Calculated properties

Formula	Space group	System	Method	Remark	Result
pristine Al(111) surface	-	reaction Et* + H* → C2H6 (ligand's removal by adsorbed hydrogen; following C2H6 → Et* + H*), lateral cell area of 1.10 nm²	r²SCAN+rVV10	not checked against measurements	energy barrier 0.88 eV; reverse barrier height with respect to the products in their adsorbed state 1.76 eV
gaseous MnS	-	name: manganese monosulfide	binary-encounter-Bethe (BEB) theory on G0W0 levels//ωB97X-D3(BJ)	not checked against measurements	total electron-impact ionization cross section Q_ion(10 eV) 0.860 Å²; total electron-impact ionization cross section Q_ion(12 eV) 2.04 Å²; total electron-impact ionization cross section Q_ion(15 eV) 3.65 Å²; total electron-impact ionization cross section Q_ion(20 eV) 5.63 Å²; total electron-impact ionization cross section Q_ion(30 eV) 7.93 Å²; total electron-impact ionization cross section Q_ion(50 eV) 9.25 Å²
NbAl₃ intermetallic	No. 139	N at a vacancy trap on the Nb sublattice, N neighboring 5 Al, incl. Nb vacancy formation, μ_N from N₂(g), μ_Nb from pure Nb	r²SCAN+rVV10 on rescaled r²SCAN geometries	not checked against measurements	E_sol (no ZPE) 2.08 eV; ΔE_sol (with r2SCAN ZPE correction) 2.08 eV
4H-SiC	P63mc	Mg on Si's site next to a vacancy of Si, on the quasi-cubic site of Si and the quasi-cubic site of Si, net spin 1 μB at charge -1 and 2 μB at charge -2, in a metastable form at charge -2	HSE06	the same atoms are lower as another defect; may be a broken-symmetry spin state; the spin is unsure; the pair isn't bound at some charges	(−1/−2) defect level above the top of the valence band 1.71 eV; (−1/−2) defect level below the bottom of the conduction band 1.43 eV